Calculated properties

Calculations on Hf4Ru2In5 (space group P2/m) with DFT-r2SCAN yield a mean Bader charge (Hf) of 1.39 e, a mean Bader charge (Ru) of -1.66 e and a mean Bader charge (In) of -0.45 e. Calculations on MgZn2Ga5 (space group Immm) with DFT-r2SCAN yield a formation energy of 0.06 eV/atom. Calculations on Sr2AgIn (space group P21/m) with DFT-r2SCAN yield a reflectance (450 nm) of 41 %, a reflectance (550 nm) of 53 %, a reflectance (633 nm) of 61 % and a reflectance (650 nm) of 62 %. With DFT-r2SCAN, we obtain for Ra2PmSbO6 (space group Fm-3m) (remark: 4f levels left out) an energy above hull of 0.0 meV/atom, a density of 8.38 g/cm³ and a formation energy with spin-orbit coupling of -2.809 eV/atom. Calculations on YSc5Mg4 (space group P4/mmm) with DFT-r2SCAN yield a formation energy of -0.01 eV/atom. Calculations on Ta4Mo5 (space group I4/mmm) with DFT-r2SCAN yield a resistivity times mean free path along worst axis of 10.6 ×10⁻¹⁶ Ω m². With DFT-r2SCAN, we obtain for K3LaSb2O6 (space group P-3m1) a field gradient Vzz (La) of -4.56 ×10²¹ V/m², a field gradient's asymmetry (La) of 0.00, a quadrupole coupling size (La) of 22.7 MHz, a highest NQR line (La) of 4.86 MHz, a field gradient Vzz (Sb) of -31.7 ×10²¹ V/m² and a field gradient's asymmetry (Sb) of 0.00. With DFT-r2SCAN, we obtain for HfPtAl (space group P-62c) a states at the Fermi level of 0.56 per eV per atom. With DFT-r2SCAN, we obtain for Y3TaB7 (space group Cmcm) a permittivity at 633 nm (ε1) of 4.5 and a permittivity at 633 nm (ε2) of 12. Calculations on C16H11OCl (space group P1) with r2SCAN+rVV10 yield a quadrupole coupling size (Cl) of 67.9 MHz and a highest NQR line (Cl) of 34.0 MHz. With DFT-r2SCAN, we obtain for SrRh2Cu4 (space group I4/mmm) an interband ε2 (3 eV) of 12 and an interband ε2 (5 eV) of 5.4. With DFT-HSE06, we obtain for CuRhS2 (space group P21/m) a computed least direct gap of 2.02 eV and a computed band gap with spin-orbit coupling of 1.60 eV. With r2SCAN+U+rVV10, we obtain for Tl2AgCuBr5 (space group Cmc21) a formation energy of -0.65 eV/atom. Calculations on Y3PO3 (space group C2/m) with DFT-r2SCAN yield a shear modulus of 37.2 GPa, a Young's modulus of 100 GPa, a Poisson ratio of 0.35, a density of 4.79 g/cm³, a hydrostatic bulk modulus of 106 GPa and a universal anisotropy index of 1.7. Calculations on Cs2MnZr3O8 (space group R3m) with r2SCAN+U yield a formation energy of -3.06 eV/atom. Calculations on LaYRh4Sn2 (space group P-6m2) with DFT-r2SCAN yield a unscreened plasma energy of free electrons of 3.87 eV, a least unscreened plasma energy over polarisations of 3.06 eV, a lowest plasmon of 12.92 eV, a plasmonic quality −ε1/ε2 at 633 nm of 0.21, a sunlight absorbed by an opaque piece of 41 % and a daylight through a 10 nm film of 27 %.